Simulation summary

HfTa4Nb5 (P4/mmm), (110) surface, 9.3 Å film | DFT-r2SCAN | surface energy 2.24 J/m²
hexagonal Ti7Ni3 (P6_3mc, no. 186) | DFT-PBEsol (remark: without LO-TO splitting) | top optical phonon 301 cm⁻¹